Computed values

Sn$_{14}$GeC (#216) / PBE / ΔH$_f$ 0.22 eV per atom
CdMgW$_2$O$_8$ (#3) / PBE / ΔH$_f$ -2.13 eV per atom